First-principles data

When Na₇O₂Br₃ (I4/mmm, tetragonal) is calculated with r2SCAN, the principal component of the electric field gradient at the oxygen site is 0.36 ×10²¹ V/m², the EFG asymmetry parameter η at the O site is 0.00, the magnitude of the O quadrupole coupling constant is 0.221 MHz and the highest nuclear quadrupole resonance frequency of oxygen is 0.066 MHz.

We ran r2SCAN on Ti₂Ni₂GeSb (I-42d, tetragonal) and found that its NN Ti–Ni separation is 2.43 Å, its NN Ni–Ge separation is 2.46 Å and its NN Ni–Sb separation is 2.53 Å.

When Ba₂SI₂ (R-3m, rhombohedral) is calculated with r²SCAN+rVV10, the mean atomic volume is 42.4 A^3/atom.

We ran r2SCAN on Tb₃ReO₇ (Amm2, orthorhombic) and found that its C44 is 83.2 GPa, its C55 is 61.3 GPa and its C66 is 92.9 GPa.

We ran r2SCAN on Ba₈ZnIn₂ (C2/m, monoclinic) and found that its magnetization M is 0.00 μB/atom.

When HgFe₂Cl₈ (C2/m, monoclinic) is calculated with r²SCAN+U+rVV10, the ⟨q_Bader⟩(Hg) is 0.97 e, the ⟨q_Bader⟩(Fe) is 1.60 e and the ⟨q_Bader⟩(Cl) is -0.52 e.

When NiPt₂Te₆ (C2/m, monoclinic) is calculated with r²SCAN+rVV10, the absorptive part of the interband relative permittivity at 3 eV is 10 and the absorptive part of the interband relative permittivity at 5 eV is 9.6.

When LaHoPdTe3 (P21/m) is calculated with HSE06 (remark: 4f levels left out), the computed bandgap energy is 0.07 eV.

When La3Ir2Zn4 (C2/m) is calculated with r2SCAN, the ωp is 3.65 eV, the root mean square (RMS) electron velocity on the Fermi surface is 4.20 ×10⁵ m/s, the interconnect figure of merit ρλ is 16.7 ×10⁻¹⁶ Ω m², the minimum plasma energy ħω_p is 3.09 eV, the maximum plasma energy ħω_p is 4.35 eV and the ρ × λ (best axis) is 12.7 ×10⁻¹⁶ Ω m².

When KAs₄O₆At (P6/mmm, hexagonal) is calculated with r²SCAN+rVV10, the 3p orbital population per K atom (occupied states) is 6.0, the occupied K 3p band center relative to the valence band maximum is -12.82 eV, the 4s orbital population per As atom (occupied states) is 1.4, the occupied As 4s band center relative to the valence band maximum is -8.25 eV, the 4p orbital population per As atom (occupied states) is 1.8 and the occupied As 4p band center relative to the valence band maximum is -5.16 eV.

When Ni₃Rh₃Se₈ (R-3m, rhombohedral) is calculated with r2SCAN, the principal component of the electric field gradient at the rhodium site is -4.19 ×10²¹ V/m² and the EFG asymmetry parameter η at the Rh site is 0.12.

When Sc6SiAs2Te3 (C2/m) is calculated with r2SCAN, the lightness (L*) is 67, the a* is 2, the color parameter b* is 1 and the chroma C* is 2.

When NdCrTeO₆ (P-31c, trigonal) is calculated with r²SCAN+U, the ⟨q_Bader⟩(Nd) is 2.36 e, the ⟨q_Bader⟩(Cr) is 1.89 e, the ⟨q_Bader⟩(Te) is 3.43 e and the ⟨q_Bader⟩(O) is -1.28 e.

We ran r2SCAN on Ti3W (P21/m) and found that its reflectivity at 450 nm is 50 %, its reflectivity at 550 nm is 52 %, its reflectivity at 633 nm is 54 % and its reflectivity at 650 nm is 54 %.

We ran r²SCAN+rVV10 on Y3ScTe4 (Cmmm) and found that its ρλ along the worst axis is 13.6 ×10⁻¹⁶ Ω m².

We ran r2SCAN on GaSbO₄ (P2₁/c, monoclinic) and found that its 4s orbital population per Ga atom (occupied states) is 0.5, its occupied Ga 4s band center relative to the valence band maximum is -6.20 eV, its 4p orbital population per Ga atom (occupied states) is 0.7, its occupied Ga 4p band center relative to the valence band maximum is -3.96 eV, its 5s orbital population per Sb atom (occupied states) is 0.7 and its occupied Sb 5s band center relative to the valence band maximum is -8.62 eV.